{"compound": "aqueous reaction Br2 + Si2H6 → SiH3Br + SiH3Br", "system": "undissociated solutes at 1 mol L⁻¹ in pure water, no explicit solvent molecules", "method": "ωB97M-V/C-PCM//B3LYP-D4", "remark": "checked against only a few measurements", "Gibbs energy of reaction at 25 °C [kJ/mol]": -274.5}
{"compound": "quartz (silica)", "space_group": "P3221", "system": "Al substitutional on Si next to a Zr substitutional on Si (Al_Si–Zr_Si), charge 0, spin 1/2, about C1 symmetry, nucleus: O with 2 Si at 1.61 to 1.62 Å, 4.75 Å from the atom with the most spin", "method": "PBEsol on HSE06 geometries", "remark": "HSE06, which gave the structure, may spread the hole too far", "isotropic ¹⁷O hyperfine coupling a [MHz]": -0.11, "axial ¹⁷O hyperfine coupling b (A∥ = a + 2b) [MHz]": -7.38, "quadrupole coupling eQVzz/h of ¹⁷O [MHz]": -4.58, "net spin on the atom (in its Voronoi cell) [electrons]": 0.044}
{"compound": "hydroxylated wurtzite ZnO(0001) (5.6 bridging OH/nm²)", "system": "surface Zn atom (bonded to 4 O, and to N of the adsorbate; 1.1 Å below the adsorbate-free surface's top heavy atom) beside the adsorbed product of the step O-H* + Sn(iPr)(NMe2)3 → O-Sn(iPr)(NMe2)2* + HNMe2, adsorbate coverage of 0.92 per nm²", "method": "HSE06 ΔSCF on r²SCAN+rVV10 geometries", "remark": "its lab check passed, but had no case like this; the slab has an unscreened polarization field; the slab's own field lowers the top's lines by roughly 0.2 eV against the substrate's; the product may have lower forms", "core-level Zn 2p3/2 binding-energy shift (relative to the substrate's own line) [eV]": -0.06}
{"compound": "gaseous Ti(SiH3)4", "system": "name: tetrakis(silyl)titanium", "method": "G0W0@ωB97X-D3(BJ)//ωB97X-D3(BJ)", "remark": "not checked against measurements", "binding energy of occupied level 1 (counted from the highest, with levels of like energy grouped) [eV]": 9.1, "binding energy of occupied level 2 (counted from the highest, with levels of like energy grouped) [eV]": 10.5, "binding energy of occupied level 3 (counted from the highest, with levels of like energy grouped) [eV]": 12.5, "binding energy of occupied level 4 (counted from the highest, with levels of like energy grouped) [eV]": 17.5, "binding energy of occupied level 5 (counted from the highest, with levels of like energy grouped) [eV]": 17.8}
{"compound": "H-transfer step from adsorbed OCHCH2CO to the Ir(100) surface, OCHCH2CO* → OCCH2CO* + H*", "method": "harmonic transition-state theory on rev-vdW-DF2", "remark": "this method missed its lab check on barriers", "log10 of the forward rate constant in s⁻¹ (200 °C)": 10.7, "log10 of the forward rate constant in s⁻¹ (300 °C)": 11.1, "log10 of the forward rate constant in s⁻¹ (400 °C)": 11.4, "log10 of the backward rate constant in s⁻¹ (300 °C, per site at unit coverages)": 5.2}
{"compound": "oxygen-vacancy–fluorine complex near the interface of an amorphous HfO2 film on amorphous Al2O3", "system": "distance from interface 1 into the amorphous HfO2: 5.5 Å", "method": "hybrid DFT (HSE06)", "remark": "one site in one model; a lower structure may be missing; includes a wider rearrangement of the stack; not checked against measurements", "binding energy (positive if bound) relative to interstitial F 5.2 Å into the amorphous HfO2 (Fermi level at the VBM of amorphous HfO2) [eV]": 1.07, "binding energy (positive if bound) relative to interstitial F 5.2 Å into the amorphous HfO2 (Fermi level at mid-gap of amorphous HfO2) [eV]": 1.07}
{"compound": "amorphous In-Ga-Zn-O (In:Ga:Zn = 3:1:1)", "system": "Ga atom (bonded to 4 O; 3.31 Å from the defect) at an O vacancy holding two H (charge +2; as one H on metal and a hydroxyl; the missing O was bonded to 2 In and 1 Ga; nearest metals Ga at 1.7 Å, In at 2.3 Å, In at 2.9 Å, In at 3.3 Å and Zn at 3.4 Å)", "method": "DFT (r2SCAN)", "remark": "not checked against measurements; a learned potential made the glass; includes a lasting rearrangement of the glass; without the cell's charged background, about 0.2 eV higher per unit of positive charge; with the core hole its sign may differ", "initial-state Ga 1s binding-energy shift (relative to its element's mean in the defect-free film) [eV]": 0.10, "initial-state Ga 1s binding-energy shift (relative to the same atom without the defect) [eV]": 0.13}
{"compound": "monoclinic hafnium oxide", "space_group": "P21/c", "system": "Mg substitutional on Hf next to a Nb substitutional on Hf (Mg_Hf–Nb_Hf), charge-state-specific ground-state geometry", "method": "hybrid DFT (HSE06)", "remark": "the supercell may bias an open shell's anisotropy; not checked against measurements", "lowest principal value of the elastic dipole (positive if it expands the crystal) (charge -2, Fermi level at the valence band top) [eV]": -4.8, "middle principal value of the elastic dipole (positive if it expands the crystal) (charge -2, Fermi level at the valence band top) [eV]": -2.7, "highest principal value of the elastic dipole (positive if it expands the crystal) (charge -2, Fermi level at the valence band top) [eV]": 4.7}
{"compound": "InP", "space_group": "F-43m", "system": "Be on In's site at the P core of the perfect 60° dislocation, Burgers vector 1/2⟨110⟩, line along ⟨110⟩, glide plane (111), core structure: glide set, with a 5/7 ring and a single period, one defect per 16.7 Å of line", "method": "HSE06 on r²SCAN geometries", "remark": "not checked against measurements; includes the potential of a charged line, which depends on the cell", "transition level above the bulk valence band (+1/-1, at the core) [eV]": 1.07}
{"compound": "rock-salt MgO with 1 Li in place of Mg and 1 F in place of O in a 16 f.u. cell", "system": "minimum-energy configuration among those sampled, fully optimized, I4mm symmetry, a ≤ b ≤ c in pseudocubic notation", "method": "r²SCAN+rVV10", "remark": "not checked against measurements; includes local shifts around the defects", "mean polar displacement of Mg along a [Å]": 0.006, "mean polar displacement of Mg along b [Å]": 0.000, "mean polar displacement of Mg along c [Å]": 0.000, "ionic polarization from formal charges [μC/cm²]": 0.6}
{"compound": "surface reaction Rh(hfac)(CO)2* -> Rh(hfac)(CO)* + CO* over the (111) facet of Rh precovered with 15.9 Zn per nm²", "system": "1.57 nm² cell, hfac: hexafluoroacetylacetonate", "method": "rev-vdW-DF2", "remark": "this method missed its lab check on clean surfaces' barriers; the barrier may be too high, as the path starts above the reactants' lowest state", "activation barrier from the adsorbed reactant [eV]": 0.89, "energy of the transition state relative to the gas-phase reactant [eV]": -0.06, "energy of the transition state less that on the clean surface, both relative to the gas [eV]": 2.92}
{"compound": "clean Al(111)", "system": "surface Al atom (bonded to 9 Al, and to W of the adsorbate; 0.1 Å above the adsorbate-free surface's top heavy atom; one of 3 alike) beside the adsorbed product of the step W(CO)6 → W(CO)5* + CO*, adsorbate coverage of 0.91 per nm²", "method": "PBEsol ΔSCF on r²SCAN+rVV10 geometries", "remark": "its lab check passed, but had no case like this; the product may have lower forms", "core-level Al 2p3/2 binding energy (from the Fermi level, calibrated to one measured line) [eV]": 72.82, "core-level Al 2p3/2 binding-energy shift (relative to the substrate's own line) [eV]": 0.18}
{"compound": "the reaction N2H4* → NH2NH* + H* on Mo(110) precovered with 3.6 PF3 per nm²", "system": "1.12 nm² cell", "method": "RPBE//rev-vdW-DF2", "remark": "not checked against measurements", "reaction energy (each species adsorbed separately) [eV]": -1.06}
{"compound": "magnesium segregated at the Mo(110)∥Si-terminated 3C-SiC(111) coincidence interface", "system": "one solute atom per 0.84 nm², with SiC strained 2.3% and 0.2% to fit a 6:5 surface-cell match at 19.5° rotation", "method": "DFT (r2SCAN)", "remark": "this method missed its lab check; an idealized interface, with no sites tried inside the SiC; includes a transfer of charge that parted faces wouldn't have", "Rice-Wang change in the work of separation per solute atom (negative if embrittling) (solute on the SiC fracture surface) [eV]": -1.04, "change in the work of separation per area (solute on the SiC fracture surface) [J/m²]": -0.20}
{"compound": "an O vacancy near the interface of amorphous La2O3 on amorphous SiO2", "system": "1.5 Å into the amorphous La2O3 from interface 2, at a site bonded to 4 La", "method": "DFT (r2SCAN)", "remark": "one site in one model; a lower electronic state wasn't relaxed; a nearby site is lower; a lower state of another sort isn't counted; not converged with the cell's size; a lower structure may be missing; the same calculation in HSE06 missed its lab check", "effective correlation energy U (charge +1) [eV]": -0.03}
{"compound": "2% biaxially compressed free-standing ML 2H-MoS2 containing one Ta_Mo defect", "method": "dielectric-dependent range-separated hybrid r²SCAN", "remark": "such values missed their lab check", "transition level above valence band (0/-1) [eV]": 0.93, "transition level below conduction band (0/-1) [eV]": 2.09, "transition level relative to the vacuum level (0/-1) [eV]": -5.65}
{"compound": "4H-silicon carbide", "system": "antisite C on the Si sublattice next to a Cl substitutional on C (C_Si–Cl_C), charge-state-specific ground-state geometry", "method": "hybrid DFT (HSE06)", "remark": "not checked against measurements", "relaxation volume (charge +1, Fermi level at the valence band top) [Å³]": 1.3, "relaxation volume (charge +1, Fermi level at the conduction band bottom) [Å³]": 1.7, "slope of the formation energy with tensile biaxial strain in the (001) plane (charge +1, Fermi level at the valence band top) [meV/%]": -129, "slope of the formation energy with tensile strain under uniaxial stress along [100] (charge +1, Fermi level at the valence band top, minimum over orientations) [meV/%]": -96, "slope of the formation energy with tensile strain under uniaxial stress along [100] (charge +1, Fermi level at the valence band top, maximum over orientations) [meV/%]": 39}
{"compound": "Ti2N", "space_group": "P42/mnm", "system": "dissolved Hf, rich limits set by the pure elements or spontaneous vacancies, ignoring other compounds", "method": "RPBE on r²SCAN geometries", "remark": "the same calculation in r2SCAN missed its lab check", "equilibrium activation energy of diffusion by Ti vacancies, from its most stable site (Ti-rich) [eV]": 5.58, "equilibrium activation energy of diffusion by Ti vacancies, from its most stable site (N-rich) [eV]": 3.80}
{"compound": "indium gallium zinc oxide", "space_group": "R3m", "system": "Co substitutional on In (Co_In)", "method": "hybrid DFT (HSE06)", "remark": "this method missed its lab check on levels", "zero phonon line (hole capture at charge -1) [eV]": 2.05, "relaxation energy (hole capture at charge -1) [eV]": 0.91, "mean phonon energy (hole capture at charge -1) [meV]": 58, "lower bound on the Huang Rhys factor (hole capture at charge -1)": 15.6, "classical barrier to nonradiative capture (hole capture at charge -1) [eV]": 0.36, "emission peak if radiative (hole capture at charge -1) [eV]": 1.14}
{"compound": "baddeleyite (zirconia)", "system": "La substitutional on Zr (La_Zr), overall spin moment 2 μB when the defect charge is +1, 1 μB when it is 0", "method": "DFT (r2SCAN)", "remark": "the same atoms are lower as another defect; one charge would lose its carrier to a band; the host itself traps this carrier about as well; this method missed its lab check", "transition level above valence band (+1/0) [eV]": -0.12, "transition level below conduction band (+1/0) [eV]": 4.27}
{"compound": "chlorinated α-Al2O3(0001), with 5.1 terminal Cl and 5.1 bridging OH per nm²", "system": "recoil ejection of Cl from the surface, 6.463 eV Cl recoil perpendicular to and away from the surface, outermost site, 1 Cl–Al surface bond, cell area 1.37 nm², 0 K, one run", "method": "r²SCAN molecular dynamics", "greatest force pulling the Cl back [eV/Å]": 3.24, "rise of the Cl at the greatest force [Å]": 0.66, "angle of its flight from the normal (as the Cl comes clear) [degrees]": 2, "kinetic energy of its lateral motion (as the Cl comes clear) [eV]": 0.00, "kinetic energy of the slab (as the Cl comes clear) [eV]": 0.26, "largest displacement in the slab (as the Cl comes clear) [Å]": 0.43}
{"compound": "solid Bi2(Et)4Te", "system": "molecular P43212 phase with a 4-formula-unit primitive cell", "method": "rev-vdW-DF2", "remark": "this method missed its lab check on differences between like compounds", "change in zero-point energy on sublimation [kJ/mol]": -2.4}
{"compound": "wurtzite CdSe (P6₃mc) containing 1.1×10²¹ cm⁻³ of In on the Cd site (6.25% substitution)", "system": "periodically arranged neutral impurities, cell dimensions from r2SCAN+rVV10 for the undoped crystal, no spin-orbit interaction", "method": "TASK on r²SCAN geometries", "remark": "not checked against measurements", "Fermi level above the conduction band edge (undoped host with as many electrons in jellium) [eV]": 1.375}
{"compound": "the aqueous cleavage of the W-O bond of WO2(OH)-OWO2OH (a cluster model of WO3) by HF", "system": "2 further explicit waters, etchant at 1 mol/L, a path on which the metal first binds the new group", "method": "ωB97M-V/C-PCM//B3LYP-D4", "remark": "this method missed its lab check; includes the metal's uptake of water; the metal may hold too few waters; forms with a further bridge, which can be much lower, were left out", "Gibbs energy of the reactant complex relative to the separated reactants (25 °C) [kJ/mol]": -29.0, "Gibbs energy of the first transition state relative to the separated reactants (W-F forms and H transfer, 25 °C) [kJ/mol]": -32.4, "Gibbs energy of the first intermediate relative to the separated reactants (with the bond whole and a new group other than water on the metal, 25 °C) [kJ/mol]": -60.1, "Gibbs energy of the second transition state relative to the separated reactants (2 H transfers, 25 °C) [kJ/mol]": -13.4, "Gibbs energy of the second intermediate relative to the separated reactants (with the bond whole and a new group other than water on the metal, 25 °C) [kJ/mol]": -62.4, "Gibbs energy of the product complex relative to the separated reactants (25 °C) [kJ/mol]": -43.5}
{"compound": "Si(100)-(2×1), with one NH2 and one H on each dimer, and every NH2 on the same side of the row", "system": "C atom (bonded to 3 H and Al; one of 2 alike) of intact adsorbed AlMe2(OiPr), coverage 0.85 per nm²", "method": "r²SCAN on r²SCAN+rVV10 geometries", "Bader charge of C (ground state) [e]": -0.68, "Bader charge of C (with the core hole, counting its charge) [e]": -1.35, "adsorbate's gain of Bader electrons with the core hole (which overstates the charge transfer)": 0.07}
{"compound": "amorphous oxide of Ga and Zn in the atomic ratio 5:1", "system": "O atom (neighbours Ga at 1.87 Å (which has 4 O), Ga at 1.96 Å (5 O), Ga at 2.00 Å (4 O), Ga at 2.25 Å (5 O); 2.92 Å from the defect) at an O vacancy (charge +2; the missing O was bonded to 3 Ga; nearest metals Ga at 2.3 Å, Ga at 2.3 Å, Ga at 2.9 Å, Ga at 3.0 Å and Zn at 3.3 Å)", "method": "HSE06 on r²SCAN geometries", "remark": "such values missed their lab check; a learned potential made the glass; includes a lasting rearrangement of the glass", "quadrupole coupling C_Q of ¹⁷O [MHz]": 3.29, "field-gradient asymmetry η": 0.39}
{"compound": "β-Si3N4(0001) (6.0 OH/nm², 6.0 NH/nm²)", "system": "Al atom (bonded to 2 C and Cl, and to O of the surface) of intact adsorbed AlMe2Cl, adsorbate coverage of 0.67 per nm²", "method": "HSE06 ΔSCF on r²SCAN+rVV10 geometries", "remark": "its lab check passed, but had no case like this; the surface is metastable, as it has a lower form; its calibration, in a metal, may not carry over; a bond of the surface opens", "core-level Al 2p3/2 binding energy (from the vacuum level of the adsorbate-free surface, calibrated to one measured line) [eV]": 77.97}
{"compound": "cobalt", "space_group": "P63/mmc", "system": "pure shear stress on the (10-10) plane in the [-12-10] direction", "method": "DFT-PBEsol", "strain normal to the plane (at 1.4% shear strain) [%]": 0.1, "strain normal to the plane (at 3.5% shear strain) [%]": 0.2, "strain normal to the plane (at 7% shear strain) [%]": 0.9, "strain normal to the plane (at 10.5% shear strain) [%]": 1.8, "strain normal to the plane (at 12.2% shear strain) [%]": 2.5, "strain normal to the plane (at 14% shear strain) [%]": 3.3}
{"compound": "amorphous oxide of In and Ga in the atomic ratio 1:5", "system": "O atom (bonded to 2 Ga; 2.85 Å from the defect) at an O vacancy holding one H (charge +1; as H on metal; the missing O was bonded to 1 In and 2 Ga; nearest metals Ga at 1.7 Å, Ga at 1.8 Å, In at 2.6 Å, Ga at 3.3 Å and In at 3.7 Å)", "method": "DFT (r2SCAN)", "remark": "such values missed their lab check; a learned potential made the glass", "quadrupole coupling C_Q of ¹⁷O [MHz]": -6.52, "field-gradient asymmetry η": 0.28}
{"compound": "CH3CH(CH3)NC(CH2)NCH(CH3)CH3* → CH3CH(CH3)NC(CH2)NC(CH3)CH3* + H* step on a η2-CuAl(001) slab with Al/Cu termination, Miller indices referred to axes b < c < a", "method": "optB88-vdW//rev-vdW-DF2", "remark": "not checked against measurements", "reaction energy (each species adsorbed separately) [eV]": 0.50}
{"compound": "gaseous Ta(CH2Ph)Cl4", "system": "name: (benzyl)tetrachlorotantalum", "method": "G0W0@ωB97X-D3(BJ)//ωB97X-D3(BJ)", "remark": "not checked against measurements", "binding energy of occupied level 25 (counted from the highest, with levels of like energy grouped) [eV]": 24.1, "binding energy of occupied level 26 (counted from the highest, with levels of like energy grouped) [eV]": 24.4, "binding energy of occupied level 27 (counted from the highest, with levels of like energy grouped) [eV]": 24.6, "binding energy of occupied level 28 (counted from the highest, with levels of like energy grouped) [eV]": 25.1, "binding energy of occupied level 29 (counted from the highest, with levels of like energy grouped) [eV]": 27.1}
{"compound": "magnesium zinc oxide MgZnO2", "space_group": "Pmc21", "system": "N substitutional on O (N_O), ordered alloy, substitution at a 2a site surrounded by 2 magnesium and 2 zinc atoms on average 1.98 Å away, grown to best favour this substitution, with nitrogen and oxygen chemical potentials of -1.03 and -3.28 eV referenced to the pure elements", "method": "r²SCAN with HSE06 band edges", "remark": "the host itself is unstable; the chemical potentials are unsure; not checked against measurements", "formation energy with Fermi level at valence band top (charge +2) [eV]": 1.53, "formation energy with Fermi level at valence band top (charge +1) [eV]": 2.07, "formation energy with Fermi level at valence band top (charge 0) [eV]": 3.05, "formation energy with Fermi level at valence band top (charge -1) [eV]": 5.48, "formation energy with Fermi level in mid gap [eV]": 3.05}